Calculated properties

PBEsol gives SrAlO3 [Pm-3m] (fixed SrFeO3 cell) a calculated bandgap energy of 0.00 eV.
PBEsol gives ZrPdAuIn [F-43m] a calculated bandgap energy of 0.00 eV.
HISS predicts that CH3F2NOS [P-1] (+2% biaxial strain parallel to (100)) has a calculated bandgap energy of 7.88 eV.
HSE06 predicts that LiNbO3-type MgTiO3 [R3c] (+1.5% [1-100] uniaxial strain) has a calculated bandgap energy of 5.15 eV. Measurements on unstrained MgTiO3 (geikielite, R-3) find a band gap of 3.7 eV.